Simulation summary

According to r2SCAN, YMgNi2Ge2 in P-3m1 has a formation energy per atom of -0.61 eV atom⁻¹.

At the r2SCAN level, Mn3Be2Si4 in C2/c shows a mean atomic volume of 10.4 Å³/atom.

At the r2SCAN level, Ca3Sc2TaN6 in C2/m shows a magnitude of C_Q(Ta) of 252 MHz and a highest Ta NQR frequency of 53.6 MHz.

At the r2SCAN+U shifted to the HSE06 gap level, TlSn2MoF8 in P-1 shows a long-wavelength index of refraction of 1.87, an ion-clamped dielectric constant of 3.51, an index of refraction n for 589 nm light of 1.95, an optical birefringence (λ → ∞) of 0.119, an optical anisotropy Δn (589 nm) of 0.184 and a V_d of 13.

At the r2SCAN+rVV10 level, Cs2TcICl5 in I4mm shows a computed E_g^dir of 1.82 eV and a computed E_g^SOC of 1.55 eV.

At the r2SCAN level, ScMg2In in Amm2 shows an average Bader volume per Sc atom of 15.5 Å3, an average Bader volume per Mg atom of 12.3 Å3 and an average Bader volume per In atom of 42.3 Å3.

At the r2SCAN+rVV10 level, As2P in Cm shows a bandgap pressure coefficient α_P of -131 meV/GPa, a computed derivative of the band gap with respect to ln V of 3.17 eV, a computed volume deformation potential of the minimum direct band gap of 3.44 eV and a bulk modulus of 24.1 GPa.

According to GW (G0W0 from r2SCAN), orthorhombic calcium metatantalate has a computed band gap of 5.57 eV. When CaTa2O6 (phase not stated) is measured, the band gap is 4.0 eV.